Calculated properties

[AM05] ordered Cd0.4Zn0.6S0.4Se0.6 in Cm, neutral vacant Zn site (Va(Zn)) (next to 3 S and 1 Se), 30-atom cell, μ_i = μ_i(pure element) (remark: doubtful: it includes the strain energy of another functional's geometry): formation energy = 3.5 eV
[DFT (PBEsol)] Sc2Ir5P2 in P4/mmm, neutral Ir interstitial, 36-atom cell, from the pure elements: formation energy = 4.0 eV
[DFT (r2SCAN)] Co4Ga8Y in I4/mmm, neutral vacant Ga site (Va(Ga)) (14-fold site), 26-atom cell, μ_i = μ_i(pure element): formation energy = 1.0 eV
[AM05] Y2HfRh2 in P4/mbm, neutral Rh vacancy, 30-atom cell, from the pure elements (remark: doubtful: it includes the strain energy of another functional's geometry): formation energy = 2.3 eV
[MACE-MPA-0 (machine-learned potential)] Ba2CuN2 in I4/mmm, neutral vacant Cu site (Va(Cu)), 25-atom cell, μ_i = μ_i(pure element): formation energy = 2.2 eV
[MACE-MPA-0 (machine-learned potential)] CuPd4Sn in C2/m, neutral vacant Pd site (Va(Pd)) (next to 2 Cu, 7 Pd and 3 Sn), 36-atom cell, μ_i = μ_i(pure element): formation energy = 1.0 eV
[r2SCAN+D3(BJ)] W2S3Se in Imm2, neutral S vacancy (site 1 of 3), 24-atom cell, from the pure elements: formation energy = 3.7 eV
[DFT (r2SCAN)] Fr2KRuF6 in Fm-3m, neutral K-on-Fr antisite, 30-atom cell, from the pure elements: formation energy = 0.3 eV